Computed values

Formula	Symmetry	Case	Theory	Maximum distance from Pb to its first-shell neighbors [angstrom]	out-of-plane strain normal to (001) [%]
Cs₂O₃Pb	Cmcm, #63	biaxial ε∥ = +1%, (001) plane	DFT (PBEsol)	2.197	-0.461
Cs₂I₆PbSn	Pmc2₁, #26	biaxial ε∥ = +1.5%, (001) plane	DFT-LDA	3.326	-1.703